| crystal | functional | result |
|---|---|---|
| O2 on Pt(111) at +2% strain, with oxygen at 1/4 ML | BEEF-vdW (Quantum ESPRESSO, free layers: 2, k points: 12, layers: 4) | E_act (O2 diss.) 0.28 eV; E_ads(O2, dissociative) -1.20 eV; electron work function prior to the arrival of O2 6.00 eV |
| O2 on Nb(110), with oxygen at 1/4 ML | PET-MAD (a learned potential) | E_act (O2 diss.) 0.00 eV; E_ads(O2, dissociative) -11.37 eV |